{"formula": "MoTa₂Ti", "sg": "No. 216", "case": "(100)-oriented surface", "xc": "r2SCAN meta-GGA", "surface energy [J/m²]": 2.55}
{"formula": "La5InTe4", "sg": "I4/m", "xc": "r2SCAN+rVV10", "elongation of the equilibrium shape": 1.02, "flatness of the equilibrium shape": 1, "mean surface energy of the equilibrium shape [J/m²]": 0.66, "formation energy of a 5 nm particle [eV per atom]": -1.410, "sphericity of the equilibrium shape": 0.83}
{"formula": "β-AlLi", "sg": "No. 227", "xc": "r2SCAN meta-GGA", "calculated band gap [eV]": 0.00, "experiment": "band gap 0 eV (NaTl type, metallic, no gap)"}
{"formula": "Zn₅Au₅Ca₂", "sg": "No. 47", "xc": "r2SCAN meta-GGA", "net magnetic moment [μB per atom]": 0.00}
{"formula": "Pt₁₀Sr₂H", "sg": "No. 35", "xc": "r2SCAN meta-GGA", "shear modulus [GPa]": 68, "Young's modulus [GPa]": 179}
{"formula": "Sr₃LaC₂N₄F₅", "sg": "No. 8", "case": "(112̄)-oriented surface", "xc": "r2SCAN+rVV10", "remark": "may be polar", "surface energy [J/m²]": 1.16}
{"formula": "Mo₄Lu₂O₁₅", "sg": "No. 14", "case": "interstitial Br (Brᵢ)", "xc": "the study of a defect (r2SCAN, against HSE06's band edges)", "defect's formation energy in mid-gap, under the growth that favours it [eV]": 2.74, "interstitial's formation energy in mid-gap, from its element [eV]": 1.66}
{"formula": "HoICl2", "sg": "C2/m", "xc": "r2SCAN+D4", "formation energy [eV per atom]": -2.33}
{"formula": "CuDySi", "sg": "No. 194", "case": "(101̄2)-oriented surface", "xc": "RPBE", "remark": "on (10−12), N next to Dy, H to Dy and Si", "barrier to splitting gaseous NH3 in RPBE [eV]": 0.26, "barrier to splitting adsorbed NH3 in RPBE [eV]": 1.03, "transition-state energy for splitting NH3 in RPBE [eV]": 0.258}
{"formula": "MnMg₄O₅", "sg": "No. 71", "xc": "HSE06 hybrid DFT", "calculated band gap [eV]": 4.06}
{"formula": "CuNa₂Sb", "sg": "No. 63", "xc": "r2SCAN+rVV10", "net magnetic moment [μB per atom]": 0.00}
{"formula": "Pd₆KSe₂", "sg": "No. 123", "xc": "r2SCAN meta-GGA", "net magnetic moment [μB per atom]": 0.00}
{"formula": "Ag₉Ge₂O₁₁N", "sg": "No. 1", "xc": "an optimally tuned hybrid (PBE-based)", "tuned share of exact exchange at short range [%]": 39.2, "spread of the Wannier function that it's tuned on [Å²]": 0.77}
{"formula": "SnCa₉Ba₁₇O₂₇", "sg": "No. 156", "xc": "PBE0", "net magnetic moment [μB per atom]": 0.00}
{"formula": "Sc3Te", "sg": "Cmcm", "case": "(001) surface", "xc": "r2SCAN+rVV10", "surface energy [J/m²]": 1.23}
{"formula": "MoCa₂O₄", "sg": "No. 61", "xc": "r2SCAN+U", "swelling on filling with Li [%]": 7.7, "mean voltage on filling with Li [V]": 0.64, "energy above rivals once filled with Li [meV per atom]": 143, "Li atoms taken up per formula unit": 1, "mean binding energy of Li in the voids [eV]": 0.64}
{"formula": "Nb₃SbTe₃", "sg": "No. 176", "xc": "r2SCAN meta-GGA", "elongation of the equilibrium shape": 1.11, "flatness of the equilibrium shape": 1, "mean surface energy of the equilibrium shape [J/m²]": 0.66, "formation energy of a 5 nm particle [eV per atom]": -0.363, "sphericity of the equilibrium shape": 0.93}
{"formula": "Sc₄SiTe₃", "sg": "No. 166", "xc": "r2SCAN+rVV10", "net magnetic moment [μB per atom]": 0.00}
{"formula": "Ti₂LiO₄", "sg": "No. 2", "xc": "r2SCAN+U", "formation energy [eV per atom]": -3.00}
{"formula": "BaSr15O16", "sg": "Im-3m", "case": "(100) surface", "xc": "r2SCAN+rVV10", "semilocal ionisation energy [eV]": 3.85, "semilocal electron affinity [eV]": 0.36}
{"formula": "Ni₄VZr₄P₄", "sg": "No. 87", "xc": "r2SCAN meta-GGA", "formation energy [eV per atom]": -1.10}
{"formula": "Zn₄MgTe₅", "sg": "No. 156", "xc": "G0W0 from r2SCAN", "calculated band gap by G0W0 [eV]": 2.61}
{"formula": "Mg₃Te₂Se", "sg": "No. 9", "case": "interstitial Ga (Gaᵢ)", "xc": "r2SCAN+rVV10, against HSE06's band edges", "defect's donor level, below the conduction-band bottom [eV]": 0.54, "defect's acceptor level, above the valence-band top [eV]": 2.88, "defect's deepest level, from the nearer band edge [eV]": 0.54}
{"formula": "Y₅Si₄", "sg": "No. 62", "case": "(100)-oriented surface", "xc": "r2SCAN meta-GGA", "work function [eV]": 3.20}